DFT results

When the neutral Sr_Ba defect in BaPd2SrZn2 (P-3m1, no. 164) (24-atom cell, from the pure elements) is calculated with DFT-PBEsol, the energy of formation is -0.08 eV.
When the neutral V_N defect (site 2 of 4) in AlN4NbW2 (Pm, no. 6) (32-atom cell, from the pure elements) is calculated with DFT-r2SCAN, the energy of formation is 1.56 eV.
When a neutral N interstitial in Zr4InGeN2 (P-6m2) (32-atom cell, from the pure elements) is calculated with DFT-r2SCAN, the energy of formation is 0.16 eV.
We ran OFR2 on a neutral Ru-on-Co antisite (next to 8 Al, 4 Co and 2 Ru) in RuCoAl2 (Pmm2) (24-atom cell, from the pure elements) (remark: doubtful: it includes the strain energy of another functional's geometry) and found that its energy of formation is -0.10 eV.